Computed values

We ran r2SCAN meta-GGA on a Ga atom (bonded to 4 O; 3.78 Å from the defect) at interstitial H (charge +1; as a hydroxyl; nearest metals Zn at 2.4 Å, Zn at 2.5 Å, Zn at 2.7 Å, Zn at 2.8 Å and Ga at 3.1 Å) in amorphous In-Ga-Zn-O (In:Ga:Zn = 3:1:2) (remark: not checked against measurements; a learned potential made the glass; without the cell's charged background, about 0.2 eV higher per unit of positive charge; with the core hole its sign may differ) and found that its Ga 1s binding energy shift in the initial-state approximation, relative to the Ga mean in the pristine film is 0.00 eV and its initial-state Ga 1s core-level binding energy shift relative to the same atom in the defect-free structure is 0.01 eV.

We ran r2SCAN meta-GGA on a Ga atom (bonded to 4 O; 2.63 Å from the defect) at interstitial H (charge -1; as H on metal; nearest metals Ga at 1.5 Å, Ga at 2.6 Å, Ga at 2.6 Å, Ga at 2.7 Å and Ga at 3.4 Å) in amorphous Ga2O3 (remark: not checked against measurements; a learned potential made the glass; usually not the lowest form at this charge; without the cell's charged background, about 0.2 eV higher per unit of positive charge; with the core hole its sign may differ) and found that its Ga 1s binding energy shift in the initial-state approximation, relative to the Ga mean in the pristine film is -0.14 eV and its initial-state Ga 1s core-level binding energy shift relative to the same atom in the defect-free structure is -0.03 eV.

When a Ga atom (bonded to 5 O; 3.75 Å from the defect) at an O vacancy with one H 2.5 Å away (charge -1; as H on metal; the missing O was bonded to 1 Ga and 2 Zn; the metals nearest to the vacant site are Ga at 1.6 Å, Zn at 1.7 Å, Zn at 2.2 Å, Ga at 2.9 Å and Ga at 3.3 Å) in amorphous oxide of Ga and Zn in the atomic ratio 1:1 is calculated with r2SCAN meta-GGA (remark: not checked against measurements; a learned potential made the glass; metals trap two of the electrons; without the cell's charged background, about 0.2 eV higher per unit of positive charge; with the core hole its sign may differ), the Ga 1s binding energy shift in the initial-state approximation, relative to the Ga mean in the pristine film is 0.03 eV and the initial-state Ga 1s core-level binding energy shift relative to the same atom in the defect-free structure is -0.13 eV.

When a Ga atom (bonded to 4 O; 3.58 Å from the defect) at an O vacancy (charge +2; the missing O was bonded to 1 In, 1 Ga and 1 Zn; nearest metals In at 2.1 Å, Ga at 2.4 Å, Zn at 2.7 Å, Ga at 3.6 Å and Ga at 3.7 Å) in a-InGaZnO4 obtained at a quenching rate of 3 K ps⁻¹ is calculated with r2SCAN meta-GGA (remark: not checked against measurements; a learned potential made the glass; includes a lasting rearrangement of the glass; without the cell's charged background, about 0.2 eV higher per unit of positive charge; with the core hole its sign may differ), the Ga 1s binding energy shift in the initial-state approximation, relative to the Ga mean in the pristine film is 0.21 eV and the initial-state Ga 1s core-level binding energy shift relative to the same atom in the defect-free structure is 0.25 eV.

When a Ga atom (bonded to 4 O; 3.01 Å from the defect) at interstitial H (charge -1; as H on metal; nearest metals Zn at 1.6 Å, Zn at 1.7 Å, Ga at 3.0 Å, Ga at 3.1 Å and Zn at 3.6 Å) in amorphous In-Ga-Zn-O (In:Ga:Zn = 1:1:4) is calculated with r2SCAN meta-GGA (remark: not checked against measurements; a learned potential made the glass; usually not the lowest form at this charge; without the cell's charged background, about 0.2 eV higher per unit of positive charge; with the core hole its sign may differ), the Ga 1s binding energy shift in the initial-state approximation, relative to the Ga mean in the pristine film is -0.04 eV and the initial-state Ga 1s core-level binding energy shift relative to the same atom in the defect-free structure is 0.01 eV.

We ran r2SCAN meta-GGA on a Ga atom (bonded to 5 O; to 6 O without the defect; 2.09 Å from the defect) at an O vacancy (charge 0; the missing O was bonded to 1 In and 2 Ga; nearest metals Ga at 1.5 Å, In at 2.1 Å, Ga at 2.1 Å, In at 3.0 Å and In at 3.5 Å) in amorphous oxide of In and Ga in the atomic ratio 2:1 (remark: not checked against measurements; a learned potential made the glass; with the core hole its sign may differ) and found that its Ga 1s binding energy shift in the initial-state approximation, relative to the Ga mean in the pristine film is 0.29 eV and its initial-state Ga 1s core-level binding energy shift relative to the same atom in the defect-free structure is 0.39 eV.

We ran r2SCAN meta-GGA on a Ga atom (bonded to 4 O; 3.15 Å from the defect) at an O vacancy holding two H (charge +2; as one H on metal and a hydroxyl; the missing O was bonded to 3 Ga; nearest metals Ga at 1.8 Å, Ga at 2.1 Å, Ga at 2.1 Å, Ga at 3.1 Å and Ga at 3.6 Å) in amorphous oxide of In and Ga in the atomic ratio 1:5 (remark: not checked against measurements; a learned potential made the glass; without the cell's charged background, about 0.2 eV higher per unit of positive charge; with the core hole its sign may differ) and found that its Ga 1s binding energy shift in the initial-state approximation, relative to the Ga mean in the pristine film is 0.31 eV and its initial-state Ga 1s core-level binding energy shift relative to the same atom in the defect-free structure is -0.04 eV.

We ran r2SCAN meta-GGA on a Ga atom (bonded to 4 O; 2.36 Å from the defect) at interstitial H (charge -1; as a hydroxyl; nearest metals Ga at 2.4 Å, Ga at 2.6 Å, Ga at 2.8 Å, Ga at 2.9 Å and Ga at 3.1 Å) in amorphous oxide of Ga and Zn in the atomic ratio 2:1 (remark: not checked against measurements; a learned potential made the glass; metals trap two of the electrons; without the cell's charged background, about 0.2 eV higher per unit of positive charge; with the core hole its sign may differ) and found that its Ga 1s binding energy shift in the initial-state approximation, relative to the Ga mean in the pristine film is 0.41 eV and its initial-state Ga 1s core-level binding energy shift relative to the same atom in the defect-free structure is 0.26 eV.

When a Ga atom (bonded to 4 O and 1 H; to 4 O without the defect; 1.75 Å from the defect) at interstitial H (charge -1; as H on metal; nearest metals Ga at 1.7 Å, Ga at 1.8 Å, Ga at 2.7 Å, Ga at 2.9 Å and Zn at 3.2 Å) in amorphous In-Ga-Zn oxide (In:Ga:Zn = 1:4:1) is calculated with r2SCAN meta-GGA (remark: not checked against measurements; a learned potential made the glass; usually not the lowest form at this charge; without the cell's charged background, about 0.2 eV higher per unit of positive charge; with the core hole its sign may differ), the Ga 1s binding energy shift in the initial-state approximation, relative to the Ga mean in the pristine film is -0.27 eV and the initial-state Ga 1s core-level binding energy shift relative to the same atom in the defect-free structure is -0.30 eV.

We ran r2SCAN meta-GGA on a Ga atom (bonded to 5 O; 2.62 Å from the defect) at interstitial H (charge +1; as a hydroxyl; nearest metals Zn at 2.3 Å, Zn at 2.5 Å, Ga at 2.6 Å, Zn at 2.8 Å and Ga at 2.9 Å) in amorphous oxide of Ga and Zn in the atomic ratio 1:2 (remark: not checked against measurements; a learned potential made the glass; includes a lasting rearrangement of the glass; without the cell's charged background, about 0.2 eV higher per unit of positive charge; with the core hole its sign may differ) and found that its Ga 1s binding energy shift in the initial-state approximation, relative to the Ga mean in the pristine film is -0.35 eV and its initial-state Ga 1s core-level binding energy shift relative to the same atom in the defect-free structure is 0.00 eV.

When a Ga atom (bonded to 5 O; 3.76 Å from the defect) at an O vacancy holding one H (charge -1; as H on metal; the missing O was bonded to 2 In and 1 Ga; nearest metals In at 1.9 Å, In at 1.9 Å, Ga at 1.9 Å, In at 3.3 Å and Ga at 3.5 Å) in amorphous oxide of In and Ga in the atomic ratio 1:2 is calculated with r2SCAN meta-GGA (remark: not checked against measurements; a learned potential made the glass; metals trap two of the electrons, and in HSE06 such forms are almost never as stable as charge +1; without the cell's charged background, about 0.2 eV higher per unit of positive charge; with the core hole its sign may differ), the Ga 1s binding energy shift in the initial-state approximation, relative to the Ga mean in the pristine film is 0.21 eV and the initial-state Ga 1s core-level binding energy shift relative to the same atom in the defect-free structure is -0.15 eV.

We ran r2SCAN meta-GGA on a Ga atom (bonded to 4 O; 3.60 Å from the defect) at an O vacancy (charge 0; the missing O was bonded to 1 Ga and 3 Zn; nearest metals Ga at 1.6 Å, Zn at 1.6 Å, Zn at 2.1 Å, Zn at 2.4 Å and Ga at 3.4 Å) in amorphous In-Ga-Zn-O (In:Ga:Zn = 1:3:6) (remark: not checked against measurements; a learned potential made the glass; with the core hole its sign may differ) and found that its Ga 1s binding energy shift in the initial-state approximation, relative to the Ga mean in the pristine film is 0.06 eV and its initial-state Ga 1s core-level binding energy shift relative to the same atom in the defect-free structure is -0.05 eV.

We ran r2SCAN meta-GGA on a Ga atom (bonded to 5 O; 2.55 Å from the defect) at an O vacancy holding one H (charge +1; as H on metal; the missing O was bonded to 1 In, 1 Ga and 2 Zn; nearest metals In at 2.0 Å, Zn at 2.1 Å, Zn at 2.3 Å, Ga at 2.5 Å and In at 3.6 Å) in amorphous In-Ga-Zn-O (In:Ga:Zn = 3:2:1) (remark: not checked against measurements; a learned potential made the glass; includes a lasting rearrangement of the glass; without the cell's charged background, about 0.2 eV higher per unit of positive charge; with the core hole its sign may differ) and found that its Ga 1s binding energy shift in the initial-state approximation, relative to the Ga mean in the pristine film is 0.62 eV and its initial-state Ga 1s core-level binding energy shift relative to the same atom in the defect-free structure is 0.15 eV.

We ran r2SCAN meta-GGA on a Ga atom (bonded to 4 O; to 5 O without the defect; 3.47 Å from the defect) at two interstitial H from a split H2 (charge 0; as one H on metal and a hydroxyl; the metals nearest to either H are Ga at 1.6 Å, Ga at 2.4 Å, Ga at 2.5 Å, Zn at 2.8 Å and Ga at 3.0 Å) in amorphous oxide of Ga and Zn in the atomic ratio 5:1 (remark: not checked against measurements; a learned potential made the glass; with the core hole its sign may differ) and found that its Ga 1s binding energy shift in the initial-state approximation, relative to the Ga mean in the pristine film is 0.00 eV and its initial-state Ga 1s core-level binding energy shift relative to the same atom in the defect-free structure is -0.09 eV.

We ran r2SCAN meta-GGA on a Ga atom (neighbours O at 1.87, 1.87, 1.95, 1.98 and 2.20 Å; nearest metal Ga at 2.89 Å; 2.14 Å from the defect) at an O vacancy (charge +2; the missing O was bonded to 2 In and 2 Ga; nearest metals Ga at 2.0 Å, Ga at 2.1 Å, In at 2.4 Å, In at 2.5 Å and Ga at 3.2 Å) in amorphous oxide of In and Ga in the atomic ratio 1:1 (remark: not checked against measurements; a learned potential made the glass; without the cell's charged background, about 0.2 eV higher per unit of positive charge; with the core hole its sign may differ) and found that its Ga 1s binding energy shift in the initial-state approximation, relative to the Ga mean in the pristine film is 0.09 eV and its initial-state Ga 1s core-level binding energy shift relative to the same atom in the defect-free structure is 0.55 eV.

When a Ga atom (bonded to 4 O; 2.90 Å from the defect) at interstitial H (charge -1; as a hydroxyl; nearest metals Ga at 2.4 Å, Ga at 2.4 Å, In at 2.8 Å, Ga at 2.9 Å and Ga at 3.0 Å) in amorphous In-Ga-Zn-O (In:Ga:Zn = 1:2:1) is calculated with r2SCAN meta-GGA (remark: not checked against measurements; a learned potential made the glass; it may ionize in a larger cell; metals trap two of the electrons, and in HSE06 such forms are almost never as stable as charge +1; includes a lasting rearrangement of the glass; without the cell's charged background, about 0.2 eV higher per unit of positive charge; with the core hole its sign may differ), the Ga 1s binding energy shift in the initial-state approximation, relative to the Ga mean in the pristine film is -0.12 eV and the initial-state Ga 1s core-level binding energy shift relative to the same atom in the defect-free structure is 0.11 eV.